Computed values

When the lithium strontium plutonium selenide LiSr2PuSe4 [P2/m, no. 10] is calculated with r2SCAN+rVV10, the average volume per atom is 27 Å³ per atom.
We ran r2SCAN+rVV10 on the barium platinum silver nitride Ba2PtAgN [P4/mmm, no. 123] and found that its average volume per atom is 25 Å³ per atom.
When the rubidium rhodium neptunium sulfide Rb2RhNp2S6 [C2/m, no. 12] is calculated with r2SCAN+rVV10, the average volume per atom is 27 Å³ per atom.
When the potassium cobalt vanadium selenide KCoVSe3 [P21/m, no. 11] is calculated with r2SCAN, the average volume per atom is 23 Å³ per atom.
When SrMg3Al8 [P3m1] is calculated with r2SCAN, the average volume per atom is 20 Å³ per atom.
We ran r2SCAN on the rubidium plutonium titanium oxide Rb2Pu3TiO12 [R-3m, no. 166] and found that its average volume per atom is 17 Å³ per atom.
When the sodium lanthanum neptunium telluride Na3LaNp2Te6 [C2/m, no. 12] is calculated with r2SCAN+rVV10, the average volume per atom is 33 Å³ per atom.
We ran r2SCAN on the yttrium zirconium indium nitride Y4Zr2In3N3 [C2/c, no. 15] and found that its average volume per atom is 20 Å³ per atom.
When the scandium copper antimonide Sc2CuSb [Amm2, no. 38] is calculated with r2SCAN, the average volume per atom is 21 Å³ per atom.
When Mg14ZnGa [P-6m2] is calculated with r2SCAN, the average volume per atom is 21 Å³ per atom.
We ran r2SCAN on Mg6ZnAl2 intermetallic [P-62m, no. 189] and found that its average volume per atom is 20 Å³ per atom.
When Sc2RhGa3 intermetallic [Fmmm, no. 69] is calculated with r2SCAN, the average volume per atom is 17 Å³ per atom.